Formula & Space group & Functional & Result \\
\hline
SnTlLiF$_6$ & P312 & DFT-HSE06 & calculated bandgap energy 5.31 eV \\
cerium nickel borocarbide (CeNi$_2$B$_2$C) & I4/mmm & DFT-r2SCAN & volume 11.1 Å³/atom \\
Cs2PbHgF6 & Fm-3m & PBEsol, harmonic & PBEsol frequency of the lowest zone-center optical mode (imaginary given as negative) -49 1/cm; PBEsol maximum zone-center phonon frequency without the nonanalytic term 420 1/cm; lowest cell-doubling zone-boundary phonon frequency from PBEsol (imaginary frequencies given as negative) -43 1/cm; most negative imaginary-mode wavenumber calculated with the PBEsol functional (0 if none) -49 1/cm; maximum phonon frequency (PBEsol) 420 1/cm; octahedral tilt mode frequency (PBEsol, negative if imaginary) -49 1/cm \\
CuMn2O4 & I41/amd & r2SCAN+U & enthalpy of formation -1.65 eV per atom \\